Computed values

A sheet of Hf3PtS8 in P2/m (1 layer) was studied in optB88-vdW (remark: doubtful: it includes the strain energy of another functional's geometry), where its ΔH_f equals -1.4 eV per atom. Within PBEsol, a slab cut parallel to the (010) plane of calcium zirconium oxide (CaZrO3) (about 10 Å thick (on the ordered crystal's own axes), with Mg for the outermost Ca) is found to have an ionization energy of 5.2 eV. Within PBEsol, a C dopant on a N site (site 2 of 3) in ScHf5N5 in P-1 (1 in 15) is found to have an electronic DOS in a window of about ±0.4 eV centered on the Fermi energy of 0.309 states/eV per atom. SrPdSn in P-62m was studied in HSE06, where its ΔH_f equals -0.8 eV per atom. Within PBEsol, Pt substituting for Rh (site 2 of 3) in Sr2Rh4InAs3 in C222 (1 in 12) is found to have an electronic DOS in a window of about ±0.4 eV centered on the Fermi energy of 0.613 states/eV per atom. CdZn4S2Te3 in Cm was studied in vdW-DF-cx, where its calculated largest E_g near the Fermi energy equals 0.596 eV and its calculated HOMO-LUMO gap equals 0.596 eV. an Ag2S3(100) slab in Fdd2 (12.0 Å film) was studied in HISS, where its calculated energy gap equals 2.4 eV. Within r²SCAN+rVV10, a Ga dopant on a B site in h-boron nitride in P63/mmc (3.12% Ga) is found to have a lattice constant a of 2.513 Å, a lattice constant c of 6.634 Å, an average distance from the impurity site to the 3 nearest atoms of 1.784 Å and a relative change in mean atomic volume of 2.678 %. an Y3Co2Sn3(010) slab in C2/m (8.6 Å film) was studied in PBEsol, where its calculated energy gap equals 0.0 eV. A slab cut parallel to the (100) plane of HfNbPd (about 8 Å thick (on the ordered crystal's own axes), with Ni for the outermost Pd) was studied in PBEsol, where its average nearest-neighbor distance equals 2.623 Å, its thickness d from the bottommost to the topmost atom equals 6.606 Å and its nearest-neighbour separation between a substitutional atom and the host film equals 2.558 Å. Within r2SCAN, a neutral N interstitial in Ti4SnN2O in P-6m2 (32-atom cell, from the pure elements) is found to have a defect formation enthalpy ΔH_f of 1.1 eV. Within r2SCAN, Au5In in R32 is found to have a ΔH_f of -0.1 eV per atom. Within HSE06, a MgY2Te4(010) slab in C2/m (6.4 Å film) is found to have a calculated energy gap of 2.1 eV. Within r2SCAN, Ti2TaCo7Pt2 in P2/m is found to have a lattice constant a of 5.204 Å, a lattice constant b of 3.626 Å and a lattice constant c of 8.181 Å. an YbAuIn2(001) slab in Cmcm (7.5 Å film) was studied in MS-PBEl (remark: 4f levels left out), where its calculated energy gap equals 0.0 eV. Within HSE06, a Cs2ThCl6(111) slab in Fm-3m (18.5 Å film) is found to have an electron affinity (EA) of 1.4 eV. a RbHgF2Br(010) slab in P21/m (7.3 Å film) was studied in PET-MAD-S 1.6 (machine-learned potential), where its surface energy σ equals 0.2 J m-2. A neutral Ta-site vacancy (site 2 of 2) in Ta3PbS6 in P63/mcm (40-atom cell, from the pure elements) was studied in AM05 (remark: doubtful: it includes the strain energy of another functional's geometry), where its defect formation enthalpy ΔH_f equals 4.9 eV. Within PBEsol+D3(BJ), a neutral Al interstitial in GaAl6PAs6 in R3m (42-atom cell, from the pure elements) (remark: doubtful: it includes the strain energy of another functional's geometry) is found to have a defect formation enthalpy ΔH_f of 2.6 eV. Within r2SCAN, a TaCo8(110) slab in I4/mmm (10.6 Å film) is found to have an average nearest-neighbor distance of 2.446 Å, a geometric slab thickness excluding atomic radii of 9.302 Å and a shortest interatomic distance d_min of 2.397 Å. Within r2SCAN, the (10-10) surface of AuInBi in P63mc (7.8 Å film) is found to have a calculated energy gap of 0.0 eV. A neutral C-site vacancy in CsRbC2 in Pnma (32-atom cell) was studied in r2SCAN, where its total spin magnetic moment of the cell equals 2 Bohr magnetons. Within r2SCAN, a neutral F vacancy (next to 2 Y) in NaLiY2F8 in Cmcm (24-atom cell, from the pure elements) is found to have a defect formation enthalpy ΔH_f of 6.9 eV. Within HSE06, Ni substituting for Hf in rock-salt HfC in Fm-3m (1 in 16) is found to have a substitutional energy of 6.2 eV. Within LDA, a neutral Te-site vacancy in a sheet of indium monotelluride (InTe) (36-atom cell) is found to have an electron affinity (EA) of 4.8 eV. Within PBEsol, a neutral La interstitial in Ba4La3YTe8 in R-3m (32-atom cell) is found to have an electronic DOS in a window of about ±0.4 eV centered on the Fermi energy of 0.552 states/eV per atom. Within r2SCAN, a neutral Ga antisite on the As site in Ga4N2AsSb in P-4m2 (32-atom cell, from the pure elements) is found to have a defect formation enthalpy ΔH_f of 1.4 eV. Pt2Ag7 in P-62m was studied in LAK, where its electronic DOS in a window of about ±0.4 eV centered on the Fermi energy equals 0.313 states/eV per atom. ScAgGa in Immm was studied in HSE06, where its calculated energy gap equals 0.0 eV. A neutral Rb-site vacancy in K2NiF4-type Rb2NiF4 (28-atom cell) was studied in r2SCAN (remark: doubtful), where its total spin magnetic moment of the cell equals 0.096 Bohr magnetons and its largest local spin magnetic moment μ_spin equals 1.878 Bohr magnetons. A two-dimensional crystal of CoSeBr in C2/m (2 layers) was studied in HSE06, where its ionization energy equals 6.4 eV. a CdHg4SeTe4(010) slab in Imm2 (4.6 Å film) was studied in HSE06, where its ionization energy equals 5.5 eV.